{"formula": "GaAuAg2La4", "sg": "R-3m", "xc": "r2SCAN meta-GGA", "NN La–Ag separation [Å]": 3.23, "NN La–Au separation [Å]": 3.24, "NN La–Ga separation [Å]": 3.30}
{"formula": "YGdPBr2", "sg": "P3m1", "xc": "r²SCAN+rVV10", "average volume per atom [Å³ per atom]": 27.3}